monoclinic HfO2, molybdenum interstitial (Mo(i)), in its lowest form at each charge by DD-r²SCAN (remark: not checked against measurements) → E(+/2+) - E_VBM 4.16 eV, pressure coefficient of ε(+2/+1) − EV 58 meV/GPa, pressure coefficient of EC − ε(+2/+1) -50 meV/GPa
4H-CSi (P63mc), defect pair of a phosphorus atom occupying a silicon lattice site and an oxygen atom occupying a carbon lattice site (P(Si)–O(C)), in its lowest form at each charge by DFT-HSE06 (remark: not checked against measurements) → E(+/2+) - E_VBM 0.90 eV, pressure coefficient of ε(+2/+1) − EV 5 meV/GPa, pressure coefficient of EC − ε(+2/+1) -3 meV/GPa